r2SCAN+rVV10 predicts that InSnSb in Cm, No. 8 has a L* (CIELAB colour) of 91, an a* of -1, a b* coordinate in CIELAB colour space of 0.00 and a C* (CIELAB color) of 1.
r2SCAN predicts that Zr2InC MAX phase has a L* (CIELAB colour) of 76, an a* of -3, a b* coordinate in CIELAB colour space of 4 and a C* (CIELAB color) of 5.
r2SCAN gives Ba2Rh3 in Cmce a L* (CIELAB colour) of 78, an a* of 2, a b* coordinate in CIELAB colour space of 3 and a C* (CIELAB color) of 3.
r2SCAN gives Ni9Zn2Ga in P4/mmm, No. 123 a L* (CIELAB colour) of 85, an a* of -1, a b* coordinate in CIELAB colour space of 4 and a C* (CIELAB color) of 5.